Simulation summary

Q: What does DFT-HSE06 give for La3FeO6 (space group Cmc21)?
A: The calculated Eg is 4.30 eV.

Task: estimate the DFT-HSE06 result for K2MgSiO4 (space group Pca21).
Answer: ΔHf -2.52 eV atom⁻¹

Task: estimate the r2SCAN+rVV10 result for a (010) slab of NiVTe2 (space group Pmna).
Answer: electron work function 4.68 eV

Task: estimate the RPA, on RPBE's structures result for a (101) slab of BaSnSb2 (space group I4/mcm).
Answer: OH adsorption energy E_ads calculated within the random-phase approximation (RPA) -0.54 eV

Task: estimate the DFT-r2SCAN result for Ba24Cr7O44(SeO4) (space group Cm).
Answer: crystallographic density Dx 4.62 g/cm^3, signed distance to the hull of all other phases (positive above) 18 meV per atom and E_coh 5.23 eV atom⁻¹

Q: What does the study of doping limits (r2SCAN, against HSE06's band edges) give for CuAuInAlTe4 (space group I-4)?
A: The n-type Fermi-level limit below EC is 0.59 eV and the VBM-referenced Fermi energy at the hole-doping limit is -0.10 eV.

Task: estimate the r2SCANh result for Ga12Al3BP16 (space group I-43m).
Answer: volume per atom 19.6 Å3/atom

Q: What does DFT-r2SCAN give for NpPd5Al2 (space group I4/mmm)?
A: The E_surf for the lowest-energy termination of the most easily formed face is 1.30 J/m^2 and the Φ (lowest-energy face, lowest-energy termination) is 3.24 eV.

Task: estimate the the study of doping limits (r2SCAN, against HSE06's band edges) result for La3BiO6 (space group Ibca).
Answer: VBM-referenced Fermi energy at the hole-doping limit 0.66 eV and n-type Fermi-level limit below EC 2.33 eV

Q: What does DFT-r2SCAN give for a dilute Y dopant in β-tantalum metal (space group P42/mnm)?
A: The Ta-site substitutional solution enthalpy of Y is 1.82 eV, the ΔH_sol(Y on Ta site) at saturation is 1.82 eV and the volume change per Y atom substituting for Ta is 7.7 Å^3.

Task: estimate the r2SCAN+rVV10 result for YAgTe2 (space group P-421m).
Answer: crystallographic density Dx 6.40 g/cm^3, signed distance to the hull of all other phases (positive above) 2 meV per atom and E_coh 4.21 eV atom⁻¹
When it is measured, the density is 6.45 g/cm³ (tetragonal, AgGdTe2 type, X-ray).

Q: What does DFT-r2SCAN give for Pt5Ge2 (space group C2/c)?
A: The G is 55 GPa and the Young's modulus of elasticity is 150 GPa.

Task: estimate the r2SCAN+rVV10 result for Y3H2 (space group P63/mmc).
Answer: bulk modulus K 56 GPa

Q: What does RPBE give for a (110) slab of gallium antimonide (remark: relaxed again to a volume 9% larger than its try's)?
A: The ΔE_N (RPBE) is 1.82 eV.

Q: What does a learned potential, on slabs that it relaxed and DFT didn't give for pseudowollastonite-type strontium metasilicate (face: (0 0 1))?
A: The weighted surface energy ⟨γ⟩ from the Wulff construction (slabs optimised with an ML potential, not with DFT) is 0.95 J/m^2, the area fraction of the dominant facet family in the Wulff shape (MLIP-relaxed slabs, no DFT relaxation) is 25 %, the equilibrium morphology flatness from MLFF-optimised slabs without DFT re-optimisation is 1.089, the elongation of the equilibrium crystal shape from slabs relaxed with a machine-learned potential rather than DFT is 1.36, the Wulff particle sphericity Ψ (surface slabs relaxed by a machine-learning force field, not DFT) is 0.91 and the Wulff area fraction of {001} from slabs relaxed with a machine-learned potential and not with DFT is 4 %.

Task: estimate the DFT-r2SCAN result for a (101) slab of HfZr5N5 (space group C2/m).
Answer: specific surface energy 1.65 J/m^2

Q: What does r2SCAN+rVV10 give for Ag2CdSnTe3Se (space group Cm)?
A: The crystallographic density Dx is 5.94 g/cm^3, the signed distance to the hull of all other phases (positive above) is 44 meV per atom and the E_coh is 2.93 eV atom⁻¹.

Task: estimate the DFT-r2SCAN result for the (100) surface of ScPd2In4 (space group P4/mmm).
Answer: electron work function 4.01 eV

Q: What does DFT-r2SCAN give for ordered MgSe0.5S0.5 (space group P-4m2)?
A: The ΔHf is -1.55 eV atom⁻¹.

Q: What does DFT-r2SCAN give for a (103) slab of CuZn2AlSe4 (space group I-4)?
A: The specific surface energy is 0.55 J/m^2.

Task: estimate the DFT-r2SCAN result for CrNi31 (space group I4/mmm).
Answer: net magnetic moment μ 0.78 μB/atom

Task: estimate the RPA on RPBE's orbitals, for r2SCAN's lowest face result for AlB2-type ThAl2.
Answer: E_surf (RPA) 1.56 J/m^2

Task: estimate the DFT-r2SCAN result for Ca3Cu4 (space group Cmcm).
Answer: G 21 GPa and Young's modulus of elasticity 57 GPa

Task: estimate the DFT-r2SCAN result for η-Zr4Pd2O.
Answer: Wulff shape elongation 1, flatness of the Wulff construction 1, surface energy weighted by Wulff facet area fractions 1.825 J/m^2, formation energy of a 5 nm nanoparticle -1.004 eV atom⁻¹ and sphericity of the equilibrium crystal shape 0.99

Task: estimate the DFT-PBEsol result for MnP-type palladium monogermanide (space group Pnma).
Answer: G 52 GPa and Young's modulus of elasticity 139 GPa

Task: estimate the the study of a defect (r2SCAN, against HSE06's band edges) result for interstitial S in MgSiO3 (space group Pbcn).
Answer: defect formation energy at mid-gap under the most favorable growth conditions 3.66 eV and interstitial formation energy at mid-gap (elemental reference) 3.66 eV

Q: What does r2SCAN+rVV10 give for CaAl2Si2-type BaMg2As2?
A: The ΔHf is -1.15 eV atom⁻¹.

Q: What does DFT-r2SCAN give for a (011) slab of Sc2Nb3Ge3 (space group Amm2)?
A: The specific surface energy is 1.92 J/m^2.

Q: What does DFT-HSE06 give for Ra3Ti2O7 (space group Fmm2)?
A: The calculated Eg is 4.39 eV.

Task: estimate the the study of a molecule's splitting in DFT (r2SCAN, on a path from the gas that only a learned potential relaxed) result for a (101) slab of YPdSn (space group Pnma) (remark: on (101)).
Answer: Ea(H2S(g) dissociative adsorption, r2SCAN) 0.00 eV

Q: What does DD-r2SCANH with spin-orbit coupling give for chalcopyrite CdSiAs2 (space group I-42d)?
A: The calculated Eg is 1.46 eV.
Experimentally, it has a band gap of 1.6 eV.

Q: What does r2SCAN+rVV10 give for Mg2HgSe3 (space group Cmc21)?
A: The G is 15 GPa and the Young's modulus of elasticity is 41 GPa.